[rev-vdW-DF2] bare (0001)-oriented rhenium surface, ordered monolayer of the carboxylic acid C9H18O2 (R-COOH → RCOO* + ½ H2, R = octyl), 3.81 molecules per nm², 1 per cell: number of gauche defects in the tails = 0 per cell, average number of bonds formed with the substrate = 2 per molecule, average O(molecule)–Re(surface) bond distance = 2.14 Å
[HSE06] an Al vacancy near the interface of pseudomorphic Al0.25Ga0.75N on GaN(0001), 6.1 Å into the Al0.25Ga0.75N from interface 2, the N face, (000-1), of GaN against Al0.25Ga0.75N, at a site bonded to 4 N (remark: one site in one model; this method missed its lab check): 0/-1 trap level above the GaN valence band edge = 1.35 eV, distance below the GaN CBM of the Fermi level at which charge states 0 and -1 have equal formation energy = 1.86 eV, 0/-1 trap level above the Al0.25Ga0.75N valence band edge = 1.62 eV, distance below the Al0.25Ga0.75N CBM of the Fermi level at which charge states 0 and -1 have equal formation energy = 2.09 eV, -1/-2 trap level above the GaN valence band edge = 1.75 eV, distance below the GaN CBM of the Fermi level at which charge states -1 and -2 have equal formation energy = 1.46 eV
[rev-vdW-DF2] C2/D0_23-ZrAl3(110) (Al-terminated): net atoms-in-molecules (AIM) charge of the adsorbate = -2.28 e, adsorption-induced work function shift Δφ for a surface area of 1.47 nm² per adsorbate = 0.16 eV, highest harmonic vibrational frequency of the adsorbate = 1461 cm^-1
[r²SCAN molecular dynamics] (100)-oriented Si slab with a 2×1 reconstruction and every dimer atom singly terminated by F, one impact of a neutral 50 eV Ar atom, incident at 55° from the normal, on a line that passes 1.84 Å from F 1.5 Å above the top and 1.23 Å from F 1.5 Å above the top, slab at 0 K, depths below the host's highest atom, negative above it (remark: one trajectory, not a mean): instantaneous penetration depth of the projectile at 0.8 fs = -4.03 Å, instantaneous penetration depth of the projectile at 5 fs = -3.66 Å, instantaneous penetration depth of the projectile at 9.2 fs = -3.28 Å, instantaneous penetration depth of the projectile at 13.4 fs = -2.91 Å, instantaneous penetration depth of the projectile at 17.6 fs = -2.55 Å, instantaneous penetration depth of the projectile at 21.9 fs = -2.19 Å
[r²SCAN+rVV10] monoclinic (P21/c) Hf0.75Zr0.25O2 with Gd on 12.5% of the cation sites and compensating vacancies on 3.12% of the O sites, stress-free, one quasi-random Hf21Zr7Gd4O62 cell (remark: not checked against measurements): shortest cell edge in the pseudocubic setting = 5.157 Å, middle pseudocubic lattice parameter = 5.218 Å, longest pseudocubic axis = 5.310 Å
[ωB97X-D3(BJ)] protolysis transition state (TaI5 + (CH3)2NNH2 → Ta(CH3N(CH3)NH)I4 + HI, gas phase), singlet path, step 1 of 2: distance between the Ta and I atoms whose bond is broken in the reaction = 4.00 Å, Ta-I Mayer bond order (bond broken by the reaction) = 0.21, distance between the H and N atoms whose bond is broken in the reaction = 1.10 Å, H-N Mayer bond order (bond broken by the reaction) = 0.68, Ta–N distance (bond formed in the reaction) = 2.13 Å, Ta–N Mayer BO (bond made in the reaction) = 1.11
[LAK + Landauer transport] Ti_Si at the Σ9 (221)[1-10] STGB in fluorite-type CoSi2, 0.79 solute atoms per nm² (remark: the same calculation in r2SCAN missed its lab check on pure metals' clean boundaries; may not be converged): additional specific resistance due to the solute = 0.63 fΩ m², Sharvin-corrected specific resistance = 2.69 fΩ m², ⟨R⟩, average electron reflection probability = 68.4 %, Landauer conductance per unit cross-sectional area = 0.2545 ×10¹⁵ S/m²
[RPBE at r²SCAN's lattice] HfO2 [Pca21], Si on Hf's site next to interstitial O, charge +2, at a 3-fold site of O, C1 symmetry, local vibrational mode: the 2nd highest of 4 (remark: its lab check passed, but had no case like this): ω_harm = 868 cm^-1
[r²SCAN on r²SCAN+rVV10 geometries] La2O3(0001) (hexagonal, hydroxylated, 10.0 OH/nm²), surface O atom (bonded to H and 2 La, and to Al of the adsorbate; donating an H bond to O; 0.1 Å above the adsorbate-free surface's top heavy atom) beside the adsorbed product of the step O-H* + AlMe2(OiPr) → O-AlMe(OiPr)* + CH4, coverage 0.83 per nm² (remark: one of several forms of this termination; the surface is metastable, as it has a lower form; the product may have lower forms): ground-state Bader charge of O = -1.49 e
[r²SCAN on HSE06 geometries] wurtzite ZnO [P63mc], Na on Zn's site next to a vacancy of O, charge 0, spin 1/2, about Cs symmetry, nucleus: Na with 3 O at 2.16 to 2.18 Å, part of the defect, 3.27 Å from the atom with the most spin (remark: this charge is never the stable one): CQ(²³Na) = 5.16 MHz, Voronoi spin population of the atom = 0.082 electrons
[BEEF-vdW on rev-vdW-DF2 geometries] bare (10-10) surface of AlN, ordered monolayer of the carboxylic acid C7H5F9O2 (R-COOH → RCOO* + H*, R = 1H,1H,2H,2H-perfluorohexyl, H* on a surface anion), 2.59 molecules per nm², 2 per cell (remark: not checked against measurements): reaction energy per molecule relative to the uncoated surface and gas-phase molecules (negative = favorable) = -4.80 eV
[r2SCAN] cubic BN (F-43m) with Si on 6.25% of the B sites (5.3×10²¹ cm⁻³), periodic array of neutral dopants, at the undoped r2SCAN lattice, no spin-orbit coupling (remark: not checked against measurements): number of free electrons per dopant atom = 1
[PBE0-D3(BJ)//ωB97X-D3(BJ)] reactant complex of the gas-phase abstraction Rh(EtCp)(chd) + CH3 → Rh(cyclo[CH2CHCHCHCHCH])(EtCp) + CH4, doublet; chd: 1,3-cyclohexadiene (remark: not checked against measurements): H − H(separated reactants) at 298 K = -2.7 kJ/mol
[rev-vdW-DF2] H-doped stepped Ru(10-15) (one dopant atom on the Ru site 2.3 Å below the surface), H sits at the side of the vacancy, whose formation is included (remark: this method missed its lab check on pure metals; metastable, as the impurity lies lower away from the site): substitution energy of H for Ru, H from gaseous ½ H2, Ru returned to solid Ru = 1.99 eV, impurity segregation energy, E(this site) − E(same site type 3.9 Å deep) = -0.57 eV
[HSE06 on r²SCAN geometries] amorphous ternary oxide containing gallium and zinc in a mole ratio of 1 to 5, O atom (neighbours Zn at 1.94 Å (which has 4 O), Zn at 1.96 Å (3 O), Zn at 1.99 Å (4 O), Zn at 1.99 Å (4 O); 2.91 Å from the defect) at an O vacancy holding one H (charge 0; as H on metal; the missing O was bonded to 4 Zn; nearest metals Zn at 2.0 Å, Zn at 2.0 Å, Zn at 2.1 Å, Zn at 2.3 Å and Zn at 3.5 Å) (remark: a learned potential made the glass; it may ionize in a larger cell; this form is never the stable one in HSE06): s-orbital spin population in the atom's PAW sphere = 0.006 electrons, np↑ − np↓ within the atomic PAW sphere = 0.029 electrons
[rev-vdW-DF2] bare (111)-oriented nickel surface, ordered monolayer of the amine C6H7N (R-NH2 → RNH2*, R = phenyl), 4.81 molecules per nm², 2 per cell (remark: not checked against measurements): reaction energy per molecule relative to the uncoated surface and gas-phase molecules (negative = favorable) = -0.86 eV, SAM formation energy per area vs the unfunctionalized surface and gas-phase precursor (favorable when negative) = -4.1 eV/nm², work function of the bare surface = 5.36 eV
[r2SCAN] amorphous ternary oxide containing gallium and zinc in a mole ratio of 5 to 1, O atom (bonded to 3 Ga; 3.68 Å from the defect) at interstitial H (charge +1; as a hydroxyl; nearest metals Ga at 2.4 Å, Ga at 2.4 Å, Ga at 2.8 Å, Zn at 2.9 Å and Ga at 3.0 Å) (remark: not checked against measurements; a learned potential made the glass; without the cell's charged background, about 0.2 eV higher per unit of positive charge; with the core hole its sign may differ): initial-state O 1s core-level binding energy shift relative to the O average in the defect-free film = 0.04 eV, initial-state O 1s core-level shift (CLS) from the same atom's binding energy in the pristine structure = 0.03 eV
[ωB97M-V/SMD//B3LYP-D4] the second transition state in the aqueous cleavage of the Ge-Si bond of GeH(OH)2-SiH3 (a cluster model of SiGe) by water (helped by H3PO4), 3 further explicit waters, etchant at 1 mol/L, direct path with no adduct; at this point: 2 H transfers: q_IAO(central Ge) = 1.51 e, IAO atomic charge on the departing Si atom = -0.04 e
[r²SCAN with half a core hole] amorphous ternary oxide containing gallium and zinc in a mole ratio of 1 to 1, O atom (of a hydroxyl; neighbours Ga at 1.98 Å (which has 5 O), Zn at 2.08 Å (5 O), Zn at 2.25 Å (5 O); H at 0.983 Å; 0.98 Å from the defect) at interstitial H (charge +1; as a hydroxyl; nearest metals Zn at 2.5 Å, Ga at 2.5 Å, Zn at 2.5 Å, Zn at 2.6 Å and Ga at 2.8 Å) (remark: such values missed their lab check; a learned potential made the glass; includes a lasting rearrangement of the glass): O K-edge absorption onset shift relative to the same atom without the defect = 1.57 eV, defect-induced shift of the same atom's O K-edge absorption centroid = 1.12 eV
[ωB97X-D3(BJ)] the reactant complex of the gas-phase abstraction In(CH3)3 + O → In(CH2)(CH3)2 + OH, triplet: entropy minus the summed entropies of the isolated reactants, all at 1 bar and 298 K = -102.2 J/(mol K), indium–oxygen interatomic distance for the additional bond joining the reactants = 2.04 Å, MBO(In–O) for the additional bond between reactants 1 and 2 = 0.88, net charge of the first reactant fragment from Hirshfeld population analysis = 0.36 e, fragment spin population of reactant 1 = 1.01
[ωB97M-V/SMD//B3LYP-D4] aqueous-phase attack of the OH⁻ ion that cleaves the Si–N bond of Si(NH2)2(OH)-NHSiH3 (a cluster representing silicon nitride), 6 further explicit waters, etchant at 1 mol/L, associative path (remark: this method missed its lab check; in ωB97M-V/SMD it lies below a neighboring minimum, so is no barrier from that side): relative Gibbs energy of the third transition state (hydrogen transfer, 25 °C, separated reactants = 0) = -0.1 kJ/mol
[r2SCAN] amorphous multicomponent oxide with In, Ga and Zn cations in a mole ratio of 1:3:6, Zn atom (bonded to 4 O; to 5 O without the defect; 3.28 Å from the defect) at an O vacancy with one H 2.3 Å away (charge -1; as H on metal; the missing O was bonded to 1 Ga and 3 Zn; the metals nearest to the vacant site are Ga at 1.5 Å, Zn at 1.7 Å, Zn at 1.7 Å, Zn at 2.6 Å and In at 3.4 Å) (remark: such values missed their lab check; a learned potential made the glass; metals trap two of the electrons, and in HSE06 such forms are almost never as stable as charge +1): C_Q(⁶⁷Zn) = 46.2 MHz, EFG asymmetry parameter η = 0.12
[r²SCAN on HSE06 geometries] α-Al2O3, nearest-neighbor Vac_Al–Zn_Al pair, charge -2, spin 1, about C1 symmetry, nucleus: O with 4 Al at 1.85 to 2.08 Å, 2.29 Å from the atom with the most spin: nuclear quadrupole coupling constant of ¹⁷O = 3.22 MHz, Voronoi spin population of the atom = 0.133 electrons
[non-spin-polarized r²SCAN+rVV10//rev-vdW-DF2 in VASP] the reaction Hf(NH3)CpCl2* → Hf(NH3)CpCl* + Cl* on HfN(100) (remark: the same calculation in rev-vdW-DF2 missed its lab check; these minima needn't be the lowest): Ea (forward, from the last local minimum before the TS) = 0.251 eV, reverse reaction barrier, Eb,rev, from the minimum reached by downhill relaxation from the TS to the product side = 0.484 eV